Simulation summary

1. amorphous In2O3, O atom (bonded to 3 In; 3.96 Å from the defect) at interstitial H (charge +1; as a hydroxyl; nearest metals In at 2.6 Å, In at 2.6 Å, In at 2.6 Å, In at 2.7 Å and In at 2.8 Å): DFT-r2SCAN (remark: such values missed their lab check; a learned potential made the glass) NQCC C_Q for ¹⁷O 5.27 MHz, electric-field-gradient (EFG) asymmetry η 0.61
2. a-In–Ga–Zn–O with cation ratio In:Ga:Zn = 3:1:1, O atom (bonded to 2 In and 1 Ga; 3.35 Å from the defect) at interstitial H (charge +1; as a hydroxyl; nearest metals In at 2.6 Å, Ga at 2.7 Å, In at 2.7 Å, In at 2.8 Å and In at 2.8 Å): HSE06 on r2SCAN geometries (remark: such values missed their lab check; a learned potential made the glass) NQCC C_Q for ¹⁷O 6.08 MHz